Computed values

SrBr2·H2O (Pnma)
functional: HSE06
theoretical minimum direct energy gap: 5.62 eV
theoretical E_g (with SOC): 5.49 eV